* wurtzite GaAs [P63mc]: DFT-r2SCAN mean on site force constant (Ga) 151 N/m, mean on site force constant (As) 180 N/m
* strontium magnesium tetrafluoride [#63], CB electrons: r²SCAN+SOC highest power factor over relaxation time (300 K) 3.2 ×10¹⁰ W/(m K² s), highest power factor over relaxation time (600 K) 8.8 ×10¹⁰ W/(m K² s), highest power factor over relaxation time (900 K) 16 ×10¹⁰ W/(m K² s)